DFT results

* the transition state of the gas-phase abstraction VCl4 + CH3 → VCl3 + CH3Cl, triplet path: ωB97X-D3(BJ) d(V–Cl) of the breaking bond 2.12 angstrom, Mayer bond order (MBO) of the V–Cl bond being broken 1.13, C-Cl distance (forming bond) 2.65 angstrom, Mayer bond order between the bond-forming C and Cl atoms 0.15